Computed values

crystal  space group  system  functional  remark  result
L10 PtNi  P4/mmm, No. 123  -  r2SCAN meta-GGA  -  density of states within about 0.2 eV of the Fermi level 1.775 states/eV per atom
TiVO$_{4}$  I-4m2, No. 119  -  DFT (PBEsol)  -  density of states within about 0.2 eV of the Fermi level 0.528 states/eV per atom; spin polarisation near the Fermi level 94.57 %; largest spin moment on one atom 0.937 μB
Mo6RuNi  Pm-3  -4.5% uniaxial strain along [001]  DFT-LDA  -  density of states within about 0.2 eV of the Fermi level 1.235 states/eV per atom
PbCdSe2  P-6m2  on the lattice of PbZnSe2  r²SCAN+rVV10  -  density of states within about 0.2 eV of the Fermi level 0.379 states/eV per atom
MoIr  Pm-3m  -  DFT (PBEsol)  -  density of states within about 0.2 eV of the Fermi level 1.903 states/eV per atom; mean Fermi velocity 4.006 10⁵ m/s; energy relative to the P-3m1 structure 238.3 meV/atom
Sr$_{2}$TiNbO$_{6}$  P4/mmm, No. 123  +1.6% strain along [001], no Poisson relaxation  DFT (PBEsol)  -  density of states within about 0.2 eV of the Fermi level 0.194 states/eV per atom; energy relative to the unstrained cell 3.416 meV/atom; uniaxial stress, positive in tension 5.313 GPa
RuIr  C2/m, No. 12  -  DFT (PBE)  -  density of states within about 0.2 eV of the Fermi level 0.911 states/eV per atom; mean Fermi velocity 6.436 10⁵ m/s
CoSbO$_{4}$  I-4m2, No. 119  -0.8% (100) biaxial strain  DFT (PBEsol)  -  density of states within about 0.2 eV of the Fermi level 0.364 states/eV per atom; spin polarisation near the Fermi level -54.35 %; energy relative to the unstrained cell 1.527 meV/atom; mean in-plane stress, positive in tension -2.646 GPa
W6AlSi  Pm-3  -  DFT (PBE)  -  density of states within about 0.2 eV of the Fermi level 0.456 states/eV per atom
ordered Sn$_{0.5}$Ge$_{0.5}$Se$_{2}$  P2/m, No. 10  +3% (100) biaxial strain  DFT-LDA  -  density of states within about 0.2 eV of the Fermi level 0.278 states/eV per atom; mean in-plane stress, positive in tension 2.010 GPa
IrNiGeSi  Pmc2$_{1}$, No. 26  -  DFT (PBEsol)  -  density of states within about 0.2 eV of the Fermi level 0.341 states/eV per atom
TiNbC$_{2}$  P4/mmm, No. 123  -  DFT (PBEsol)  -  density of states within about 0.2 eV of the Fermi level 0.318 states/eV per atom; mean Fermi velocity 6.427 10⁵ m/s
Ni$_{6}$MgAlC$_{2}$  P4/mmm, No. 123  external pressure of 5 GPa  DFT (PBE)  -  density of states within about 0.2 eV of the Fermi level 0.540 states/eV per atom
MoAsI  R3m  -1% uniaxial strain along [1-100]  r²SCAN+rVV10  -  density of states within about 0.2 eV of the Fermi level 0.215 states/eV per atom; mean Fermi velocity 3.473 10⁵ m/s
AgWP2Se6  C2  -  DFT-LDA  -  density of states within about 0.2 eV of the Fermi level 0.530 states/eV per atom
Hf3TiN4  Pm-3m  -  r2SCAN meta-GGA  -  density of states within about 0.2 eV of the Fermi level 0.376 states/eV per atom
ZrVRe  Imma  -  DFT-LDA  -  density of states within about 0.2 eV of the Fermi level 0.615 states/eV per atom
RuCuAl$_{4}$  P4/mmm, No. 123  +1% (001) biaxial strain  DFT (PBEsol)  -  density of states within about 0.2 eV of the Fermi level 0.347 states/eV per atom; energy relative to the unstrained cell 2.172 meV/atom; mean in-plane stress, positive in tension 2.070 GPa
In$_{3}$NPAs  P3m1, No. 156  -  revPBE  -  density of states within about 0.2 eV of the Fermi level 0.117 states/eV per atom
Ru$_{2}$Pt  C2/m, No. 12  under +6.75% shear between [001] and [010]  DFT (PBE)  -  density of states within about 0.2 eV of the Fermi level 0.941 states/eV per atom
VGe$_{2}$As  -  nanosheet, isotropic in-plane strain of -1%  DFT (PBE)  -  density of states within about 0.2 eV of the Fermi level 0.420 states/eV per atom; energy relative to the unstrained cell 1.152 meV/atom; mean in-plane stress, positive in tension -0.553 N/m
Pt$_{3}$S$_{2}$Se$_{4}$  C2/m, No. 12  C2/m configuration, 44% heteroatomic pairs  PBE+D3(BJ)  doubtful  density of states within about 0.2 eV of the Fermi level 0.174 states/eV per atom
SnSi3C6  R3m  on the lattice of GeSi3C6  rev-vdW-DF2  -  density of states within about 0.2 eV of the Fermi level 0.235 states/eV per atom
PtRh$_{4}$Al$_{5}$  P4/m, No. 83  -  DFT (PBE)  -  density of states within about 0.2 eV of the Fermi level 0.270 states/eV per atom